Simulation summary

| crystal | symmetry | method | computed energy gap [eV] |
|---|---|---|---|
| AlGaSb₂ | P3m1 | HSE06 | 0.79 |
| Hg₂GeSiBi₄ | I-4 | HSE06 | 0.00 |